Computed values

| Crystal | System | Method | Remark | Arrhenius activation energy at 400 °C, relative to the adsorbed state [eV] | log10 k_fwd (k_fwd in s⁻¹, adsorbed reactant) at 400 °C | log10 of the reverse rate constant in s⁻¹ at 400 °C | log10 of the reactive sticking probability at 400 °C |
|---|---|---|---|---|---|---|---|
| amorphous SiO2 surface bearing 4.1 OH groups per nm² | reaction O-H* + MoCl5 → O-MoCl4* + HCl at a full inhibitor layer of butyl(dimethylamino)dimethylsilane (bound by SiMe2(nBu)(NMe2) + H* → SiC6H15* + C2H7N; 2.1 per nm²), surface cell area 1.45 nm², p = 10 Pa | transition-state theory on rev-vdW-DF2//r2SCAN+rVV10 | not checked against measurements; from a constrained structure, not a true saddle; one patch of a glass that a learned potential made; the slab has a lower form; with estimated vibrations | 1.17 | 3.4 | 11.2 | -9.7 |